Computed values

individual Rh atom on the (0001) surface of Hf | RPBE (remark: the same calculation in r2SCAN+rVV10 missed its lab check on barriers; the slab's magnetism may be an artefact) | hopping diffusion barrier E_hop along the lowest-barrier direction: 0.328 eV
cubic copper (Cu) (Fm-3m), iridium atoms randomly occupying copper lattice sites, defect-to-lattice-site ratio 12.0:100, frozen ions, orientationally averaged | PBEsol + Kubo-Greenwood | ρ0: 69.4 μΩ cm | specific residual resistivity of the defects ρ0/c: 5.8 μΩ cm per % of sites
alpha-Al2O3 (R-3c), C on Al's site next to Mg on Al's site, in its lowest form at each charge | DD-r²SCAN (remark: the supercell may bias an open shell's anisotropy; not checked against measurements) | minimum eigenvalue of the elastic dipole tensor P(q = +1), electron chemical potential at the VBM (positive for a defect that expands the host): 1.9 eV | elastic dipole tensor, middle principal component, q = +1, EF at VBM, positive if the defect expands the lattice: 5.5 eV | largest elastic dipole eigenvalue at charge +1, Fermi energy at the valence-band maximum (positive if the lattice expands): 24.3 eV
Mo(CH2CHCH2)4 adsorbed on Mo(110) precovered with 11.4 O per nm², 1.75 nm² cell | RPBE//rev-vdW-DF2 (remark: the same calculation in rev-vdW-DF2 missed its lab check on clean surfaces; the layer has a lower arrangement that the search missed; it binds differently on the clean surface) | ΔΔE_ads vs. clean surface (positive = weaker binding): 0.87 eV
amorphous indium gallium zinc oxide with an atomic ratio of In:Ga:Zn = 3:1:1, In atom (bonded to 5 O; to 4 O without the defect; 2.99 Å from the defect) at interstitial H (charge -1; as a hydroxyl; nearest metals Ga at 2.4 Å, Ga at 2.4 Å, In at 3.0 Å, In at 3.0 Å and Zn at 3.3 Å) | DFT (r2SCAN) (remark: such values missed their lab check, which had only other elements; a learned potential made the glass; metals trap two of the electrons, and in HSE06 such forms are almost never as stable as charge +1; includes a lasting rearrangement of the glass) | ¹¹⁵In quadrupolar coupling constant C_Q: -253 MHz | electric field gradient asymmetry parameter: 0.82
HF-mediated splitting of the Hf–O bond in the HfF3-OSi(OH)3 cluster model of hafnium silicate in aqueous media, 3 additional explicit water molecules, 1 M etchant, pathway in which the metal first binds the incoming group | ωB97M-V/SMD//B3LYP-D4 (remark: this method missed its lab check; includes the metal's uptake of water; the metal may hold too few waters; forms with a further bridge, which can be much lower, were left out) | Eel(TS1) − Eel(separated reactants) for Hf–F bond formation with H transfer: -111.4 kJ/mol | relative electronic energy of IM1 with the bond uncleaved and a new non-water group on the metal center (separated reactants as zero): -156.1 kJ/mol | TS2 electronic energy (H transfer, vs. free reactants): -146.5 kJ/mol | relative electronic energy of intermediate 2 with the bond uncleaved and a new ligand other than water at the metal center (separated reactants = 0): -157.5 kJ/mol | ΔE(TS3, Hf–O cleavage) relative to isolated reactants: -144.0 kJ/mol
Ga vacancy near the interface of SiO2 on the polar faces of Al0.25Ga0.75N, Al0.25Ga0.75N (000-1) N-face against SiO2, interface 2, 3.9 Å into Al0.25Ga0.75N, site bonded to 4 N | DFT (r2SCAN) (remark: one site in one model; shallow levels aren't counted; the defect moves or rebonds away from this site) | stable charge state q at EF = EV (Al0.25Ga0.75N): 3 e | q (EF at Al0.25Ga0.75N CBM): -3 e
Ta(110) bearing 3.3 terrace F per nm², etch step *TaOF + *F → TaOF2(g) (the Ta is an adatom, and takes F from the terrace), surface area of 1.23 nm² per cell | RPBE//r²SCAN+rVV10 (remark: not checked against measurements; the open-shell product is less sure) | max_(i<j) (Ej − Ei) along the reaction path, including desorption: 3.52 eV
amorphous SiO2 surface bearing 4.1 OH per square nanometer, etch step (*O)SiF3 + Cl2(g) → *OCl + SiClF3(g) (Cl2 breaking the last Si-O back bond; once the site has reacted with 2 HF), Si center with bond distances of 1.56, 1.57 and 1.57 Å to F and 1.60 Å to O before reaction, 1.60 Å bond cleaved, 1.45 nm² simulation cell | RPBE//r²SCAN+rVV10 (remark: not checked against measurements; one patch of a glass that a learned potential made; one site of one small amorphous model; the surface is metastable, as it has a lower form) | energy of adsorption before reaction (negative = favourable): 0.13 eV | reaction energy from separated reactants to separated products: 1.17 eV | energy of reaction for the most favourable site examined, with reactants and products at infinite separation: 1.14 eV | reaction energy from separated reactants to adsorbed products: 1.70 eV | desorption energy of the gas-phase product: -0.53 eV
the reaction (CH3)3CNH2* → CH3C(CH2)(CH3)NH2* + H* on Ru(0001) precovered with 1.9 chd per nm², 1.59 nm² cell, chd: 1,3-cyclohexadiene | harmonic transition-state theory on r²SCAN+rVV10//rev-vdW-DF2 (remark: the same calculation in rev-vdW-DF2 missed its lab check on clean surfaces' barriers; any barrier to entering the layer is left out; may be too fast, as any rise to the separated fragments isn't counted) | log10 γ (reaction probability per gas-phase collision with the surface, no blocking by the layer, 300 °C): -0.1
zinc-blende Si0.5Ge0.5, silicon-site nickel (NiSi), alloy with ordered site occupancies, energetically preferred defect structure taken separately for each charge | DFT (r2SCAN) (remark: the same atoms are lower as another defect; the spin is unsure; not checked against measurements) | defect relaxation volume for q = 0: -4.4 Å^3 | lower bound over defect orientations of the formation energy change per unit tensile biaxial strain in the (001) plane, defect charge 0: -39 meV/% | upper bound over defect orientations of the formation energy change per unit tensile biaxial strain in the (001) plane, defect charge 0: 65 meV/% | lowest slope of formation energy vs. tensile strain among defect orientations, uniaxial stress along [110], charge 0: -19 meV/% | dE_f/dε for uniaxial stress ∥ [110] (ε > 0 in tension, q = 0, max. over orientations): 31 meV/%
H-passivated GaN(0001) (2×2) surface with N adatoms, reaction Mg(C5H5)2(g) + H* → MgC5H5* + C5H6(g) (exchange with a surface group; the molecule's C atom bonds to the surface group's H atom, and the rest of the molecule stays on the surface) at a surface N adatom, A = 1.05 nm² per surface cell | RPBE//r²SCAN+rVV10 (remark: not checked against measurements; a bond of the adsorbed molecule has already changed) | ΔE_ads before reaction (negative if bound): 0.65 eV
formation of MoI3* and NH3* from Mo(NH3)I3* on the Mo/N-terminated (001) facet of β-phase Mo2N | RPBE//rev-vdW-DF2 (remark: this method puts whole depositions too far uphill; close to its periodic image, so may depend on the cell's size; the program warned about an electronic state) | reaction energy for separately adsorbed reactants and products: -0.20 eV
SiHCl3(ads) → SiHCl2(ads) + Cl(ads) on TiSi2(111) (C54 phase, Si termination, F precoverage 13.2 nm⁻²), in-plane cell area 1.36 nm² | harmonic transition-state theory on RPBE//rev-vdW-DF2 (remark: the surface itself rearranges; the layer rearranges into a lower form than its reference; counts from the reactant's rearranged layer; the search may have missed a lower arrangement of the layer; may include a further rebuilding of the surface; the layer is metastable; may be too fast, as any rise to the separated fragments isn't counted; further bonds break past the saddle; the reactant is unbound in this method, so this means little) | lg(k_fwd/s⁻¹) at 200 °C: -21.1 | lg(k_fwd/s⁻¹) at 300 °C: -15.4 | lg(k_fwd/s⁻¹) at 400 °C: -11.3
a single Ge adatom on Rh(110) | DFT (PBEsol) | energy change on exchange with a surface atom: 0.600 eV
amorphous ternary oxide containing indium and zinc in a mole ratio of 5 to 1, O atom (neighbours In at 2.14 Å (which has 6 O), In at 2.16 Å (6 O), In at 2.17 Å (5 O), In at 2.21 Å (5 O); 3.04 Å from the defect) at an O vacancy (charge 0; the missing O was bonded to 3 In; nearest metals In at 2.3 Å, In at 2.3 Å, In at 2.4 Å, In at 2.8 Å and In at 3.2 Å) | HSE06 on r²SCAN geometries (remark: such values missed their lab check; a learned potential made the glass) | ¹⁷O C_Q: 1.15 MHz | electric field gradient asymmetry parameter: 0.79
dissociative electron attachment to gas-phase MoO2Cl2(AsH3) yielding MoOCl2(AsH3)⁻ + O | CCSD(T)//ωB97X-D3(BJ) (remark: not checked against measurements; some of this molecule's thresholds have a large triples correction) | thermochemical threshold at 0 K: 3.89 eV
BAs (F-43m), under a constant hydrostatic tension of 2 GPa, in shear on (111) along [11-2], other stresses relaxed, stress and strain counted from the hydrostatic state | DFT (r2SCAN) | Cauchy shear stress at 42% shear strain: 20.8 GPa | Cauchy shear stress at 45.5% shear strain: 20.7 GPa
beta-silicon nitride (P6_3/m), complex of a hydrogen interstitial defect and a silicon vacancy (H_{i}–V_{Si}), overall spin moment 0 μB when the defect charge is -1, 1 μB when it is -2, metastable arrangement when it is -2 | r²SCAN + one-dimensional multiphonon theory with HSE06 coupling (remark: one charge is never the lowest (negative U); one vibration describes it poorly; from an extrapolated curve; near or past the s-wave limit, so it only shows fast capture; such values missed their lab check badly, and real capture can be far faster) | direct multiphonon hole capture cross-section at 300 K, charge state -2: 2.2e-13 cm²
formation of Rh(CH2CHCH2)(SiH2Cl)Cl(CO) from Rh(CH2CHCH2)(CO) and SiH2Cl2 by gas-phase oxidative addition | PBE0-D3(BJ)//ωB97X-D3(BJ) (remark: the same calculation in ωB97M-V missed its lab check on transition metals' reaction enthalpies; an atom bridges the metal and another atom in the product) | reaction enthalpy ΔHr (298 K): -107.7 kJ/mol
Nb4N3 (I4/mmm), Ag migration by the vacancy mechanism, on Nb's site, paired with a vacancy of Nb | DFT (r2SCAN) (remark: not checked against measurements) | vacancy–solute binding energy, positive for attraction: 0.47 eV
gas-phase ion-pair formation e⁻ + V(NMe2)2 → V(NMe2)⁻ + NMe2⁺ (rearranged) + e⁻ | r²SCAN-D4//ωB97X-D3(BJ) (remark: not checked against measurements) | thermochemical threshold at 0 K: 8.73 eV
rock-salt CaO with 2 Mg for Ca in 16 formula units, one quasi-random cell, stress-free | HSE06 on r²SCAN+rVV10 geometries (remark: not checked against measurements) | energy referenced to 0.875 CaO and 0.125 MgO in the rock-salt structure: 89.6 meV per formula unit
Au(111) surface carrying 6.9 adsorbed fluorine atoms per nm², with no termination before adsorption, surface area of 0.87 nm² per cell | r²SCAN+rVV10 (remark: a rebuilt layer, which a real surface needn't reach) | number of severed backbonds in the slab cell: 8
amorphous HfO2 bearing 6.7 OH groups per square nanometer, Cl atom (bonded to Ge; accepting an H bond from O; one of 3 alike) of intact adsorbed GeCl4, 0.84 nm⁻² coverage | PBEsol ΔSCF on r²SCAN+rVV10 geometries (remark: its lab check passed, but had no case like this; one small patch, and a learned potential made the glass; at best metastable, as a reacted form is lower) | Cl 2p3/2 binding energy (referenced to the vacuum level of the adsorbate-free surface, calibrated to one measured line): 203.02 eV
elementary step Si2H6* → SiH3SiH2* + H* on the Co/Si-terminated CoSi(100) surface precovered by 3.2 Me-amd nm⁻², 1.56 nm² cell, Me-amd: N,N'-dimethylacetamidinate | RPBE//rev-vdW-DF2 (remark: it may split as it lands; the layer has a lower arrangement that the search missed; the reactant is unbound in this method, so this means little) | intrinsic activation energy of the surface step, from the adsorbed reactant: 0.14 eV
SiH3N(CH3)2* on Ni/Si-terminated NiSi(111) bearing 1.9 pre-adsorbed N,N′-dimethylacetamidinate (Me-amd) ligands per nm², 1.54 nm² cell, Me-amd: N,N'-dimethylacetamidinate | optB88-vdW//rev-vdW-DF2 (remark: the same calculation in rev-vdW-DF2 missed its lab check on clean surfaces; the layer rearranges into a higher form than its reference, and a lower one may exist; an adsorbed state may be short-lived; it may split as it lands; the search may have missed a lower arrangement of the layer; the clean surface's cell may differ in width; it binds differently on the clean surface) | ΔΔE_ads vs. clean surface (positive = weaker binding): 0.30 eV
amorphous InGaZnO4 slab bearing 6.9 OH per square nanometer of surface, band of the Ga-O stretch of OH bonded to Ga (mixed with the bend of OH bonded to two Zn; the lower in wavenumber of 2 such; 2 modes per cell) at the reacting site before the step O-H* + MoO2Cl2 → O-MoO2Cl* + HCl, in-plane cell area of 1.2 nm² | DFT (PBEsol) (remark: not checked against measurements; one small patch, and a learned potential made the glass) | absolute IR intensity A per cell (E-field perpendicular to the surface): 31 km/mol
tetragonal ordered In0.5Al0.5P (P-4m2), indium-site cobalt (CoIn) | r²SCAN with HSE06 band edges (remark: less sure for a partly filled d or f shell; this method missed its lab check) | (+1/0) CTL above the VBM: 0.15 eV | (+1/0) CTL below the CBM: 2.12 eV | (0/-1) CTL above the VBM: 0.60 eV | (0/-1) CTL below the CBM: 1.67 eV
H-terminated Si(110) (one H per top Si atom) with 0.8 H per nm² replaced by I, reaction H(surface) + 1/2 I2(g) → I(surface) + 1/2 H2(g), surface area of 1.25 nm² per cell | HSE06//r²SCAN+rVV10 (remark: r2SCAN+rVV10 missed its lab check on metals) | integral reaction energy at this coverage, averaged from zero coverage: -0.71 eV
gas-phase conversion of AlHF2 to AlH2F via protonolysis by H2 with release of HF | ωB97M-V//ωB97X-D3(BJ) | reaction enthalpy ΔHr (298 K): 173.1 kJ/mol | ΔG_rxn (100 °C, 1 bar): 165.9 kJ/mol | ΔG_rxn (200 °C, 1 bar): 164.2 kJ/mol | ΔG_rxn (300 °C, 1 bar): 162.6 kJ/mol | ΔG_rxn (400 °C, 1 bar): 161.1 kJ/mol
interfacial N dangling bond backed by two Si and one Ga, with F added, in Si3N4 on the polar faces of GaN, interface 1 between GaN (Ga face, (0001)) and amorphous Si3N4, 1.1 Å into the Si3N4 | HISS (remark: one site in one model; the site was built around H, so may be tight; a lower structure may be missing; a nearby site is lower; a lower state of another sort isn't counted; the defect moves or rebonds away from this site; not checked against measurements) | dissociation energy for release of a free F atom, defect charge q = 0 in both initial and final states: 1.18 eV